DFT results

With PBEsol+U+SOC, we obtain for DyTi2Co2 in I4/mmm (under uniaxial strain of -1.5% in the [100] direction) a magnetic moment per atom of 1.03 Bohr magnetons per atom.
With revTPSS, we obtain for Ni6Cu2C in Fm-3m an average DOS within approximately ±0.2 eV of the Fermi level of 1.012 states/eV per atom.
Calculations on CsCl-type PdAl with PET-OMAD-S (machine-learned potential) yield a compression modulus of 154 GPa.
Calculations on KAgPtF6 in P312 with PBEsol yield a minimum optical phonon frequency ω_min at the Γ point (imaginary modes negative) of 25.64 cm^-1, a mean clamped-ion dielectric constant of 2.489, a n∞ (orientational average) of 1.578 and a double refraction (ne − no) of -0.182.
With r2SCAN, we obtain for WPdPt in Cmcm ((100) biaxial strain, ε = +2.4%) an average volume per atom of 15.5 Å3/atom.
Calculations on spinel MgTi2O4 (under uniaxial strain of +1% in the [001] direction) with PET-MAD-S 1.6 (machine-learned potential) yield an average volume per atom of 10.8 Å3/atom.
With PBEsol, we obtain for Ga4SbP3 in P-43m an average volume per atom of 22.0 Å3/atom.
Calculations on HfC2 in P6/mmm with rMS-RPBEl yield an average volume per atom of 9.6 Å3/atom.
Calculations on GaAl2N3 in P-3m1 (under uniaxial strain of +2% in the [11-20] direction) with r2SCAN yield a strain-induced change in total energy of 5.167 meV atom⁻¹ and a uniaxial normal stress (compression negative) of 9.564 GPa.
With r2SCAN, we obtain for KRb3Br3ClF4 in Amm2 a formation energy from the elements of -2.01 eV/atom.
Calculations on TiCuGeSi in P4/nmm with SevenNet-l3i5 (machine-learned potential) yield an elastic stiffness c44 of 70.20 GPa, a Poisson's ratio (Voigt–Reuss–Hill average) of 0.309, a polycrystalline longitudinal sound velocity of 5.829 km s⁻¹, a transverse elastic wave velocity in the polycrystal of 3.064 km s⁻¹ and a Debye temperature ΘD from the average sound velocity of 417.7 K.
With PBEsol, we obtain for Na2Ag2ThS4 in C2/m (remark: without LO-TO splitting) a highest optical phonon frequency at Γ of 289 cm^-1.
Calculations on BeCdZn2S4 in R3m with r2SCAN+D3(BJ)-ATM+SOC yield an average volume per atom of 19.4 Å3/atom.
Calculations on ZnTlAlSe3Te in P1 with r2SCAN yield an average volume per atom of 27.9 Å3/atom.
Calculations on Sn2MoS3Te3 in P3m1 with HSE06 (remark: doubtful: it includes the strain energy of another functional's geometry) yield a formation energy from the elements of -0.15 eV/atom.
With WC, we obtain for AlB2-type HfB2 in P6/mmm an average DOS within approximately ±0.4 eV of the Fermi level of 0.101 states/eV per atom.